DFT results

rMS-RPBEl predicts that SrTaNiAs2 (I-4m2, no. 119) has a density of states within about 0.2 eV of the Fermi level of 0.779 states/eV per atom.